Computed values

trigonal Mn₂SnCl₆ (P-31m) / r2SCAN+U+rVV10 / modulus of rigidity (G): 14.2 GPa / Young modulus: 38.1 GPa / Poisson's ratio σ: 0.35 / density ρ: 3.28 g/cc / bulk modulus of elasticity: 41.1 GPa / universal elastic anisotropy index: 1.2
rhombohedral Er₂Fe₁₇C₃ (R-3m) / r2SCAN / modulus of rigidity (G): 82.3 GPa / Young modulus: 210 GPa / Poisson's ratio σ: 0.27 / density ρ: 8.06 g/cc / bulk modulus of elasticity: 155 GPa / universal elastic anisotropy index: 0.04
Y3Ru3InGa8 (Pm-3m) / r2SCAN / modulus of rigidity (G): 65.9 GPa / Young modulus: 167 GPa / Poisson's ratio σ: 0.27 / density ρ: 7.80 g/cc / bulk modulus of elasticity: 121 GPa / universal elastic anisotropy index: 0.24
monoclinic HfZr₃Si₄ (Pm) / r2SCAN / modulus of rigidity (G): 100 GPa / Young modulus: 246 GPa / Poisson's ratio σ: 0.23 / density ρ: 6.71 g/cc / bulk modulus of elasticity: 151 GPa / universal elastic anisotropy index: 0.34
ScRu3Ga2 (Cmmm) / r2SCAN / modulus of rigidity (G): 86.4 GPa / Young modulus: 225 GPa / Poisson's ratio σ: 0.30 / density ρ: 9.35 g/cc / bulk modulus of elasticity: 187 GPa / universal elastic anisotropy index: 0.15
triclinic DyMoO₄Br (P-1) / r2SCAN / modulus of rigidity (G): 20.5 GPa / Young modulus: 52.4 GPa / Poisson's ratio σ: 0.27 / density ρ: 5.42 g/cc / bulk modulus of elasticity: 30.6 GPa / universal elastic anisotropy index: 7.1
Nb2Si2O8(SO4) (Cc) / r2SCAN / modulus of rigidity (G): 38.0 GPa / Young modulus: 97.5 GPa / Poisson's ratio σ: 0.28 / density ρ: 3.09 g/cc / bulk modulus of elasticity: 55.6 GPa / universal elastic anisotropy index: 2.3
orthorhombic Ca₂GeTe₃ (Immm) / r2SCAN+rVV10 / modulus of rigidity (G): 29.1 GPa / Young modulus: 71.8 GPa / Poisson's ratio σ: 0.23 / density ρ: 4.89 g/cc / bulk modulus of elasticity: 45.0 GPa / universal elastic anisotropy index: 1.2
Y8As4PSe3 (R-3m) / r2SCAN / modulus of rigidity (G): 56.4 GPa / Young modulus: 138 GPa / Poisson's ratio σ: 0.22 / density ρ: 5.49 g/cc / bulk modulus of elasticity: 83.5 GPa / universal elastic anisotropy index: 0.63
Ac3ScP2N6 (P-3m1) / r2SCAN / modulus of rigidity (G): 75.9 GPa / Young modulus: 191 GPa / Poisson's ratio σ: 0.26 / density ρ: 7.67 g/cc / bulk modulus of elasticity: 130 GPa / universal elastic anisotropy index: 0.49
TiP-type HfAs (P6₃/mmc) / r2SCAN / modulus of rigidity (G): 72.4 GPa / Young modulus: 184 GPa / Poisson's ratio σ: 0.27 / density ρ: 10.6 g/cc / bulk modulus of elasticity: 135 GPa / universal elastic anisotropy index: 1.1
ZrTi4N (C2/c) / r2SCAN / modulus of rigidity (G): 67.1 GPa / Young modulus: 173 GPa / Poisson's ratio σ: 0.29 / density ρ: 5.14 g/cc / bulk modulus of elasticity: 135 GPa / universal elastic anisotropy index: 0.27
BaCaGa3 (Cmcm) / r2SCAN / modulus of rigidity (G): 25.9 GPa / Young modulus: 64.2 GPa / Poisson's ratio σ: 0.24 / density ρ: 4.57 g/cc / bulk modulus of elasticity: 40.6 GPa / universal elastic anisotropy index: 0.06
cubic Mn₂VAl (Fm-3m) / r2SCAN / modulus of rigidity (G): 81.5 GPa / Young modulus: 195 GPa / Poisson's ratio σ: 0.20 / density ρ: 5.62 g/cc / bulk modulus of elasticity: 107 GPa / universal elastic anisotropy index: 1.0
orthorhombic Sr₃Ag₂O₅ (Immm) / r2SCAN / modulus of rigidity (G): 50.8 GPa / Young modulus: 130 GPa / Poisson's ratio σ: 0.28 / density ρ: 6.05 g/cc / bulk modulus of elasticity: 93.6 GPa / universal elastic anisotropy index: 1.5
hexagonal Y₂Co₃Ga (P6₃/mmc) / r2SCAN / modulus of rigidity (G): 45.2 GPa / Young modulus: 118 GPa / Poisson's ratio σ: 0.31 / density ρ: 7.08 g/cc / bulk modulus of elasticity: 100 GPa / universal elastic anisotropy index: 0.55